Computed values

According to r2SCAN, cubic ScIr₇ (Fm-3m, #225) has a mean atomic volume of 14.5 A^3/atom. According to r2SCAN+U, monoclinic VSi₂O₆ (C2/c, #15) has a mean atomic volume of 11.4 A^3/atom.